Calculated properties

When an In(Sn) center in Ge9 Si2 Sn1 (P4̄m2, No. 115) (1 in 4) is calculated with SCAN+rVV10 (remark: doubtful: it includes the strain energy of another functional's geometry), the substitution energy E_sub is 0.06 eV. We ran vdW-DF-cx on a Si(Al) center in Al1 O6 Pb2 Ta1 (R3̄, No. 148) (1 in 4) (remark: doubtful: the moment doesn't fit the electron count, so bands are partly filled on this k-mesh) and found that its net spin magnetic moment per cell is 0.776 μ_B and its largest atomic spin magnetic moment is 0.095 μ_B.